Calculated properties

| formula | method | result |
|---|---|---|
| a Σ11(332) grain boundary in Cu | r2SCAN (on a learned potential's structure, coarse mesh) | boundary energy 0.733 J/m² |
| Σ3(110) twist grain boundary in Mo | r2SCAN (on a learned potential's structure, mesh ang: 45.5) | boundary energy 0.7 J/m² |
| a (31-40) grain boundary in Ru | r²SCAN | boundary energy 1.94 J/m²; excess volume 0.315 Å; specific resistance 0.714 fΩ m² |